DFT results

r2SCAN run on AlPd2Y in P63/mmc, Si atom occupying an Al lattice site, 1 of 8 replaced finished: density of states within about 0.4 eV of the Fermi level = 0.511 states/eV per atom
PET-OMat-S+D3(BJ) (machine-learned potential) run on Zr2Pt2AlBi in I-42d finished: elastic constant C44 = 67.50 GPa, Poisson's ratio (Hill average) = 0.301, longitudinal speed of sound in a polycrystal = 4.610 km/s, transverse speed of sound in a polycrystal = 2.459 km/s, elastic Debye temperature = 296.3 K
PBE0 run on SnWO4 in P213, In atom occupying a Sn lattice site, 1 of 4 replaced finished: calculated gap between filled and empty levels = 2.300 eV, net spin moment of the cell = 1 μB, largest spin moment on one atom = 0.484 μB
r2SCAN run on NbYSi (100) surface in I4/mmm, slab thickness = 5.9 Å finished: work function = 3.67 eV
WC run on Ir2Ca3Sr2 in P-1 finished: density of states within about 0.4 eV of the Fermi level = 0.488 states/eV per atom
optB88-vdW run on AuPdCa2, (110)-oriented slab, thickness ≈ 10 Å, Sc substituted for the outermost Ca finished: density of states within about 0.2 eV of the Fermi level = 0.850 states/eV per atom
r2SCAN run on orthorhombic PdSi, As atom occupying a Pd lattice site, 1 of 16 replaced finished: substitution energy = 3.19 eV
MACE-MPA-0 (machine-learned potential) run on ordered MgGeS1.5Te1.5 in Cm (remark: doubtful: it relaxed to a cell whose proportions differ from the given one's by over 8%) finished: elastic Debye temperature = 183.7 K